Calculated properties

Crystal; Space group; Functional; Result
La2Ir9B6; P6/mmm, hexagonal; DFT-r2SCAN; "mean Bader charge (La) 1.70 e; mean Bader charge (Ir) -0.43 e; mean Bader charge (B) 0.08 e"
Ag4BeF6; Cc, monoclinic; DFT-r2SCAN; "mean Bader charge (Ag) 0.75 e; mean Bader charge (Be) 1.78 e; mean Bader charge (F) -0.80 e"